Calculated properties

RPBE on rescaled r²SCAN geometries run on AuAl2 (Fm-3m), P trapped at a vacancy of Au (remark: not checked against measurements; the lowest interstitial has a host atom off its site, which may take a high barrier to reach; in the undisturbed crystal it would dissolve less, bind to vacancies more strongly and perhaps move faster) finished: log10 of the vacancies per host atom needed to trap half of the P (100 °C) = -43.7, log10 of the vacancies per host atom needed to trap half of the P (400 °C) = -24.1, log10 of the vacancies per host atom needed to trap half of the P (800 °C) = -15.0